Calculated properties

According to TASK on r²SCAN geometries, P-4m2 Si<sub>3</sub>Ge with 1.9×10²⁰ Al atoms/cm³ occupying 0.521% of the Si positions (ordered alloy, charge-neutral dopants repeated periodically, Si_2Ge_2-coordinated site, cell at the pristine-host r2SCAN lattice, site symmetry mm2 (C2v), spin-orbit omitted) (remark: not checked against measurements; another form is close in energy, and other methods may prefer it) has an energy of the conduction valley at 0.33 of the way from Γ to Z relative to the band edge in the undoped host of 0.254 eV and a doped-minus-undoped energy of the conduction valley at 0.33 of the way from Γ to Z relative to the conduction band edge of 0.002 eV.